Computed values

When the (010) face of Al3AsSb2 (Imm2, orthorhombic) (6.3 Å film) is calculated with PBE0@PBE, the VBM depth below vacuum is 5.82 eV.